Calculations on a neutral vacant oxygen site (Va_O) in ZrAlLiO4 (Imma, #74) with r2SCAN yield a change of the net moment by a vacancy of 0.00 μB.

Calculations on a neutral vacant sulfur site (Va_S) in ordered Sb2Se2.25S0.75 (P-1, #2) with r2SCAN+rVV10 yield a change of the net moment by a vacancy of 0.00 μB.

Calculations on a neutral vacant silver site (Va_Ag) in In2AgSbTe2 (I-4m2, #119) with r2SCAN+rVV10 yield a change of the net moment by a vacancy of 0.00 μB.

Calculations on a neutral vacant oxygen site (Va_O) in Ag2CdC2O6 (R-3, #148) with HSE06 yield a change of the net moment by a vacancy of 0.00 μB.